Computed values

silicon contacted by amorphous Zr0.50Si0.50 (sample 4) with B in place of Si at site 1 of plane 3 (4 neighboring Si atoms) was studied in a tunnelling model on r2SCAN (VASP, relaxed), where its log base 10 of the area-specific contact resistance in Ω cm² equals -9.08.
Within PET-MAD (a learned potential), a Σ = 7 (0001) twist boundary in ruthenium with O occupying interstice 1 is found to have an energy of segregation per defect of -1.13 eV and an excess volume per unit grain boundary area of 0.214 angstrom.
Within PET-MAD (a learned potential), C moving between two O atoms bonded to the same Si⁴⁺ at the Si(001)/SiO2 interface (model A, around site 31, with Si–O–Si angles of 161° and 148°) is found to have an energy difference for the hop (final minus initial) of -0.481 eV and an activation barrier Ea for the diffusion jump of 1.91 eV.
Within PET-MAD (a learned potential, unrelaxed), Ga for Si in the film (site 14, with 6 Ti and 2 Si as neighbours) at a contact of amorphous Ti0.33Si0.67 on Si, sample 4 is found to have a dopant segregation energy referenced to the bulk of -0.0275 eV.
a (10-12) grain boundary in Ru with C in hole 1 and C in hole 3 and its roomy atom taken out, in a 2-fold cell was studied in LDA (SIESTA, unrelaxed, minimal basis), where its specific resistance γR equals 0.4682 fΩ m².
Within PET-MAD (a learned potential), oxygen on a monolayer of Pt on Ag on Au(111) at -2% strain is found to have a ΔE_ads(O, θ = 1/4 ML) of -2.44 eV, an adsorption energy E_ads of the O added between 1/4 and 1/2 ML of -1.49 eV, an E_ads(O) from 1/2 to 1 ML of -0.114 eV and a frequency of the oxygen vibration normal to the surface at 1/4 ML coverage of 396 cm^-1.
Within PET-MAD (a learned potential, unrelaxed), Se substituting for Si in atomic plane 1 of the interface between amorphous Ti0.50(Si,Ge)0.50 and Si0.5Ge0.5 (site 1, coordinated by 2 Ge and 2 Si, sample 11) is found to have a dopant segregation energy referenced to the bulk of -0.854 eV.
Within PET-MAD (a learned potential), oxygen on +4%-strained Na_ML/Pb(111) is found to have a ΔE_ads(O, θ = 1/4 ML) of -3.88 eV, an adsorption energy E_ads of the O added between 1/4 and 1/2 ML of -2.76 eV, an E_ads(O) from 1/2 to 1 ML of -4.05 eV and a frequency of the oxygen vibration normal to the surface at 1/4 ML coverage of 302 cm^-1.
a Σ17(223) grain boundary in Cu with S for its roomy atom and S for its tight atom was studied in LDA (SIESTA, on a learned potential's structure, single-ζ), where its specific resistance γR equals 0.8286 fΩ m².
Within HSE06 + SOC, wide sample 5 of the contact of amorphous Ti0.50Si0.50 on silicon with Si replaced by P at plane 4, site 7 (4 Si neighbours) is found to have a dopant segregation energy referenced to the bulk of -0.505 eV and an electron SBH shift of -0.521 eV.
a single gallium atom migrating along the O–Si⁴⁺–O linkage around site 17 (Si–O–Si angles 135° and 117°) at the model A Si(110)–SiO2 interface subjected to -3.5% strain was studied in PET-MAD (a learned potential), where its formation energy referenced to the atom in crystalline Si equals 4.77 eV and its energy difference for the hop (final minus initial) equals -1.49 eV.
Within PET-MAD (a learned potential, unrelaxed), Sn for Si in plane 2 (site 1, with 1 Ge and 3 Si as neighbours) at a contact of amorphous Ti0.50(Si,Ge)0.50 on Si0.5Ge0.5, sample 13 is found to have a dopant segregation energy referenced to the bulk of 0.0633 eV.
In for Si in plane 3 (site 1, with 3 Ge and 1 Si as neighbours) at a contact of amorphous Ti0.50(Si,Ge)0.50 on Si0.5Ge0.5, sample 4 was studied in r2SCAN (VASP, relaxed, force limit: 0.01, spin orbit: False), where its dopant segregation energy referenced to the bulk equals -0.559 eV, its electron SBH shift equals 0.278 eV and its volume increase due to the dopant equals 3.11 Å^3.
Within the mean of r2SCAN and BEEF-vdW, atomic oxygen on a +2.1% strained Mo(110) surface is found to have a ΔE_ads(O, θ = 1/4 ML) of -4.31 eV, an adsorption energy E_ads of the O added between 1/4 and 1/2 ML of -4.02 eV, an E_ads(O) from 1/2 to 1 ML of -3.50 eV, a frequency of the oxygen vibration normal to the surface at 1/4 ML coverage of 467 cm^-1 and a layer inversion energy for the two outermost layers under adsorbed oxygen of 0.00 eV/atom.
Within OrbMol (a learned potential, on PBE0 structures), the insertion of CCl(OH) into H3Ge-PH2 is found to have a binding energy of the pre-reaction complex of 27.65 kJ mol⁻¹, an insertion barrier relative to separated reactants of 74.17 kJ mol⁻¹ and a reaction energy ΔE of -168.47 kJ mol⁻¹.
Within HSE06 + SOC, an amorphous Ti0.33Si0.67 contact on Si (sample 3) with Sn at void site 2 of the film, next to 2 Ti and 6 Si atoms is found to have a dopant segregation energy referenced to the bulk of 0.674 eV and an electron SBH shift of -0.126 eV.
one antimony atom moving along the Ge-O-Sn linkage (its two Si⁴⁺ replaced by Ge and Sn) in the amorphous SiO2 network (model A, across 14, 130° Si-O-Si angle) was studied in PET-MAD (a learned potential), where its formation energy referenced to the atom in crystalline Si equals 1.48 eV and its energy difference for the hop (final minus initial) equals 0.229 eV.
Within HSE06 + SOC, Sb_Ge at the a-Ti0.50(Si,Ge)0.50/Si0.5Ge0.5 contact (plane 5, site 3, 2 Ge + 2 Si neighbours, sample 2) is found to have a dopant segregation energy referenced to the bulk of -0.323 eV and an electron SBH shift of -0.795 eV.
a Σ5(310) W grain boundary with B at interstitial sites 1 and 3 was studied in PET-MAD (a learned potential), where its energy of segregation per defect equals -2.47 eV and its excess volume per unit grain boundary area equals 0.776 angstrom.
Within the mean of r2SCAN and BEEF-vdW, oxygen on a monolayer of Ru on Pt(111), after 1 L of O2 at 600 K is found to have a ΔE_ads for the last O atoms to adsorb of -3.15 eV and a mean Ead of atomic oxygen of -3.08 eV.
Within r2SCAN (VASP), oxygen on a monolayer of Li on Pd on Au(111) at +2% strain is found to have a ΔE_ads(O, θ = 1/4 ML) of -6.05 eV, an adsorption energy E_ads of the O added between 1/4 and 1/2 ML of -2.02 eV, an E_ads(O) from 1/2 to 1 ML of 0.928 eV, a Φ(1/4 ML) − Φ(clean) of -0.11 eV and a frequency of the oxygen vibration normal to the surface at 1/4 ML coverage of 137 cm^-1.
Si0.5Ge0.5 contacted by an amorphous Ti0.33(Si,Ge)0.67 film incorporating boron on silicon site 7 (adjacent to 4 Ti, 2 Ge and 2 Si, sample 4) was studied in r2SCAN (VASP, relaxed), where its dopant segregation energy referenced to the bulk equals -0.434 eV, its electron SBH shift equals 0.0104 eV and its volume increase due to the dopant equals -5.33 Å^3.
the sulfur jump along the Si(II)–O–Si(II) bridge at the interface between Si(001) and SiO2 (model A, across 10, Si–O–Si bond angle 139°) was studied in PET-MAD (a learned potential), where its formation energy referenced to the atom in crystalline Si equals 1.12 eV and its activation barrier Ea for the diffusion jump equals 0.586 eV.
the boron jump along the Si²⁺–O–Si⁴⁺ bridge (across 28, Si–O–Si angle of 158°) with germanium substituted for its Si⁴⁺ at the -5.0% strained SiO2/Si(001) interface (model B) was studied in PET-MAD (a learned potential), where its formation energy referenced to the atom in crystalline Si equals 1.83 eV and its energy difference for the hop (final minus initial) equals -1.14 eV.